$\mathrm{F_{i}}$ in ZrHfO$_4$ (space group P2$_1$) (ordered phase of the alloy) was studied in r²SCAN (remark: the guest may have taken a host atom's site), where its nearest-neighbour F–Zr distance, charge state +2 equals 2.20 angstrom.

Within LAK on r²SCAN geometries, a Zn atom (bonded to 4 O; 2.81 Å from the defect) at an O vacancy holding two H (charge 0; as two H on metals; the missing O was bonded to 1 Ga and 2 Zn; nearest metals Ga at 1.8 Å, Zn at 2.0 Å, Zn at 2.8 Å, In at 2.9 Å and Ga at 3.7 Å) in underdense amorphous InGaZnO$_4$ of density 4.75 g/cm³ (remark: such values missed their lab check; a learned potential made the glass) is found to have a zinc-67 quadrupolar coupling C_Q of 27.2 MHz.

amorphous Ru$_{50}$Ta$_{50}$ (a-Ru$_{50}$Ta$_{50}$) (nonmagnetic calculation, bond cutoff 0.45 Å above the sum of the covalent radii) was studied in r²SCAN (remark: a learned potential made the glass), where its average Ru–Ru bond length equals 2.87 angstrom, its ⟨d(Ru–Ta)⟩ equals 2.83 angstrom and its average Ta–Ta bond length equals 3.15 angstrom.

An S atom (bonded to 2 H, and to 2 Mo of the surface) of intact adsorbed H2S on bare Mo(110) slab (adsorbed at an areal density of 0.89/nm²) was studied in r²SCAN+rVV10 (remark: at best metastable, as a reacted form is lower), where its r(S-H) equals 1.36 angstrom, its adsorbate–substrate bond distance d(S–Mo) equals 2.45 angstrom and its vertical position with respect to the top non-H surface atom prior to adsorption equals 2.1 angstrom.

The reaction Ru(chd)(CO)2* + H2 → Ru(chd)(CO)(H2)* + CO (with the co-reactant's H-H bond parted) on amorphous SiO2 with 4.1 OH per nm², carrying the product of Ru(chd)(CO)3 → Ru(chd)(CO)2* + CO (slab cell with a surface area of 1.45 nm²) was studied in r²SCAN+rVV10 (remark: one patch of a glass that a learned potential made; the precursor's own reaction is doubtful; the slab has a lower form), where its d$_{TS}$(Ru–H) of the bond formed in the reaction equals 1.55 angstrom, its d$_{TS}$(Ru–C) of the bond cleaved in the reaction equals 2.77 angstrom and its minimum possible magnitude of the transition state's imaginary frequency equals 122 cm^-1.

Si(OH)$_3$-OH(aq) hydrolysis via Si–O scission (pure water, 3 explicit water molecules added, via the associative pathway) was studied in PBE0-D3(BJ)/SMD//B3LYP-D4 (remark: this method missed its lab check; in ωB97M-V/SMD it lies below a neighboring minimum, so is no barrier from that side), where its first transition-state free energy referenced to the reactants at infinite separation (silicon–oxygen bond formation, 25 °C) equals 60.2 kJ/mol, its ΔG‡ of TS2 (2 H transfers) measured from the separated reactants at 25 °C equals 83.6 kJ/mol and its free energy of the third transition state (2 hydrogen transfers) relative to the isolated reactants at 25 °C equals 83.4 kJ/mol.

Within HSE, monoclinic (P21/c) ZrO2 with Gd on 6.25% of the cation sites, Sc on 6.25% of the cation sites and compensating vacancies on 3.12% of the O sites (stress-free, one quasi-random Zr28Gd2Sc2O62 cell) (remark: not checked against measurements) is found to have a smallest of the three pseudocubic lattice parameters of 5.184 angstrom, an intermediate axis length of the pseudocubic unit cell of 5.204 angstrom and a largest pseudocubic lattice parameter of 5.326 angstrom.

The reaction Si-H* + HfI4 → Si-I* + HfHI3 on 2×1-reconstructed Si(100) with both atoms of each dimer terminated by one H apiece (slab cell with a surface area of 1.18 nm²) was studied in HSE06-D3(BJ)//r²SCAN+rVV10 (remark: not checked against measurements), where its ΔE, separated reactants → adsorbed products equals -0.46 eV, its reaction energy between isolated reactants and isolated products equals 0.87 eV and its desorption energy of the gaseous by-product equals 1.33 eV.

Within r²SCAN+rVV10, the reaction Si-H + NH3 → Si-NH2 + H2 of one molecule with one Si-H bond in hydrogenated amorphous silicon nitride (a-SiN:H, 20 at.% H, Si$_{44}$N$_{62}$H$_{26}$ supercell) (at one 1.48 Å bond picked as typical, with the attacked Si bonded to H at 1.48, N at 1.73, N at 1.74 and N at 1.81 Å, and the leaving H to 1 Si, in the product) (remark: the glass is a bond-switching model) is found to have a d(Si–N) between the attacked atom and the N from the molecule of 1.73 angstrom.

Within PBE0-D3(BJ)/SMD//B3LYP-D4, the cleavage of the Si–F bond in the Si(SiH$_3$)$_3$–F cluster model of halogen-etched silicon by OH⁻ in aqueous solution (1 further explicit water, etchant at 1 mol/L, associative path) (remark: this method missed its lab check; the change with temperature is unreliable; rough, as its top isn't a saddle; with so few waters the separated reactants lie too high, so the etchant seems too reactive) is found to have a log₁₀(k$_{TST}$/s⁻¹) per bond (80 °C, [etchant] = 1 M) of 6.8.

$\mathrm{W_{Si}}$ in 4H-SiC (at the 2a Wyckoff position with 4 C nearest neighbours, average distance 1.88 Å) was studied in r²SCAN (remark: the spin is unsure), where its number of singly occupied orbitals in the +2 charge state equals 0.0, its number of singly occupied orbitals in the +1 charge state equals 1, its number of singly occupied orbitals in the 0 charge state equals 2, its W site-projected magnetic moment inside the PAW augmentation sphere, defect charge +1 equals 0.76 μB and its W site-projected magnetic moment inside the PAW augmentation sphere, defect charge 0 equals 1.52 μB.

Within RPBE//rev-vdW-DF2, acac(ads) + NH$_3$(ads) → Hacac(ads) + NH$_2$(ads) on Ni(111) (Hacac: acetylacetone (enol), acac: acetylacetonate) is found to have an E$_{TS}$ − E$_{IS}$, with the reactants adsorbed separately as the initial state of 1.08 eV.

Within PBEsol on r²SCAN geometries, an extra K atom in amorphous Ta2O5 (charge +1, Fermi level at mid-gap, mean over cells' lowest sites) (remark: not checked against measurements; a learned potential made the glass) is found to have a heat of solution relative to bulk K of -3.08 eV and a solution energy relative to a free potassium atom of -4.00 eV.

Within LDA, perovskite BaTiO$_3$:Ca (4 Ca_Ba per 8 f.u.) (Pmm2 structure, single quasi-random cell, no applied stress, pseudo-cubic axes a, b, c from shortest to longest) (remark: not checked against measurements; the perovskite cell's tilts and polarity may come from its cation order; includes local shifts around the defects) is found to have a polar displacement parallel to a averaged over titanium sites of 0.000 angstrom, a mean Ti polar displacement ⟨u$_b$⟩ of 0.000 angstrom and a site-averaged Ti polar displacement δ$_c$ of 0.186 angstrom.

D022-Ga$_3$Ti (space group I4/mmm) (r²SCAN geometry) was studied in LAK, where its average carrier speed at the Fermi level equals 7.04 ×10⁵ m/s.

Within r²SCAN with spin–orbit coupling, Sn$_3$Zr$_5$P (space group P6$_3$/mcm) (r²SCAN geometry) is found to have an average carrier speed at the Fermi level of 3.66 ×10⁵ m/s.

Within optB88-vdW//rev-vdW-DF2, Cl-covered Mo$_5$Si$_3$(110) surface with Si termination (atomic Cl adlayer) (lateral cell area: 1.01 nm²) (remark: not checked against measurements; the surface itself rearranges; at best metastable in rev-vdW-DF2) is found to have an adsorbate formation energy averaged over the layer, 10.9 nm⁻², with the chemical potential set by Cl$_2$(g) of -1.63 eV.

Within LAK on r²SCAN geometries, a hydroxyl's H at interstitial H (charge -1; with two electrons trapped on metals) in amorphous In-Ga-Zn oxide (In:Ga:Zn = 1:4:1) (remark: such values missed their lab check, which had only other elements; a learned potential made the glass; some sites may ionize in a larger cell; some sites include a lasting rearrangement of the glass; most sites are probably less stable than at charge +1) is found to have an absolute ²H quadrupole coupling constant C_Q, averaged over 8 sites of 0.230 MHz, a lowest absolute value of C_Q(²H) across 8 sites of 0.198 MHz, a largest ²H NMR quadrupolar coupling magnitude C_Q in a set of 8 sites of 0.296 MHz and a standard deviation (1σ) of the magnitude of the ²H quadrupolar coupling constant C_Q over 8 sites of 0.041 MHz.

Within ωB97M-V//ωB97X-D3(BJ), the reaction W(C$_2$H$_4$)(CO)$_4$⁺(g) → W(CO)$_4$⁺(g) + C$_2$H$_4$(g) (remark: not checked against measurements; far from the other functionals) is found to have a ΔE of dissociation at 0 K of 2.06 eV.

Within binary-encounter-Bethe (BEB) theory on Hartree-Fock orbitals with an ωB97M-V threshold, gaseous Ni(CO)3(NCMe) (name: (acetonitrile)tricarbonylnickel) (remark: not checked against measurements; its ionization threshold is unsure; Hartree-Fock's electronic state may differ from DFT's) is found to have a peak electron-impact TICS of 17.2 Å² and an electron energy at the peak of the ionisation cross section of 100 eV.

Within r²SCAN, a Ga atom (bonded to 4 O; 2.98 Å from the defect) at interstitial H (charge -1; as a hydroxyl; nearest metals Zn at 2.4 Å, In at 2.7 Å, Ga at 2.7 Å, Zn at 2.7 Å and In at 2.8 Å) in amorphous In-Ga-Zn oxide (In:Ga:Zn = 1:3:2) (remark: such values missed their lab check; a learned potential made the glass; metals trap two of the electrons, and in HSE06 such forms are almost never as stable as charge +1; includes a lasting rearrangement of the glass) is found to have a quadrupole interaction constant C_Q of the ⁷¹Ga nucleus of -11.6 MHz and a quadrupolar asymmetry of 0.61.

Within RPBE on r²SCAN geometries, $\mathrm{Ta_{Al}}$ in ScAl$_3$ (space group Pm-3m) (Δμ$_i$ ≤ 0 and vacancy E$_f$ ≥ 0 as the only bounds on the rich limits, no limits from other compounds) (remark: not checked against measurements) is found to have a dissolution energy of Ta from bulk Ta (Al-rich) of 1.13 eV and a dissolution energy of Ta from bulk Ta (Sc-rich) of 0.55 eV.

Zn-doped tetragonal (P42/nmc) ZrO$_2$ with Zn on 9.38% of cation sites and compensating vacancies on 4.69% of O sites (no applied stress, one SQS realization with cell contents Zr$_{29}$Zn$_3$O$_{61}$) was studied in LDA (remark: the same calculation in r2SCAN+rVV10 missed its lab check; the tetragonal cell is distorted, and is tetragonal only on average), where its energy referenced to the polar Pca21 structure equals -62.3 meV per formula unit.

Within scalar-relativistic Hartree-Fock, a pair of neutral Ne and Pd atoms in vacuum (state: lowest found, energy reference: free atoms) (remark: not checked against measurements) is found to have an interaction energy at a separation of 1.8 Å of 2.281 eV, an interaction energy at a separation of 2 Å of 1.108 eV, an interaction energy at a separation of 2.2 Å of 0.588 eV, an interaction energy at a separation of 2.4 Å of 0.345 eV and an interaction energy at a separation of 2.6 Å of 0.216 eV.